Crystal; Symmetry; System; Functional; Remark; top zone-centre optical mode [cm⁻¹]
IrCa2H5; No. 107; same cell size and shape as Sr2IrH5; N12-SX; without LO-TO splitting; 2020